Simulation summary

- PtFeSb6 in C2/m: r²SCAN calculated widest band gap in the vicinity of the Fermi level 0.247 eV, calculated energy gap between occupied and unoccupied states 0.247 eV
- ZnMgSi2P4 in I-4, point defect Sn_{P}, 1 in 16: r²SCAN calculated widest band gap in the vicinity of the Fermi level 0.285 eV, calculated energy gap between occupied and unoccupied states 0.285 eV
- I in P2/c, point defect I_{i}^×, 32-atom cell: HSE06+D3(BJ) calculated widest band gap in the vicinity of the Fermi level 0.594 eV, maximum local spin moment 0.205 μB [measured: undoped I (Cmce): band gap 1.25 eV (bulk crystalline iodine)]
- Mg2STe in R3m, point defect Va_{Mg}^× (next to 1 S and 3 Te), 64-atom cell: HSE06 calculated widest band gap in the vicinity of the Fermi level 1.478 eV, calculated energy gap between occupied and unoccupied states 0.737 eV, total spin moment per cell 2 μB, maximum local spin moment 0.395 μB